First-principles data

According to LDA, Co substituting for Ru at the Σ5 (310)[001] symmetric tilt grain boundary in CsCl-type RuAl (3.55 solute atoms per nm²) has a Co solute magnetic moment of 1.25 μ_B. According to PBEsol, Co solute at the (20$\bar{2}$1)[1$\bar{2}$10] STGB in hcp Ru (substituting for Ru, 4.18 solute atoms per nm²) (remark: the functionals differ on the solute's moment) has a Co solute magnetic moment of 0.00 μ_B. At the PBEsol level, Co at the Σ3(111)[1$\bar{1}$0] coherent twin boundary in fcc Cu (substituting for Cu, 3.01 solute atoms per nm²) (remark: the solute's site lies off the boundary plane) shows a Co solute magnetic moment of 1.17 μ_B.